Computed values

LaB6 (space group Pm-3m)
functional: r2SCAN+D3(BJ)
density of electronic states g(E) within roughly 0.2 eV on either side of the Fermi level: 0.120 states/eV per atom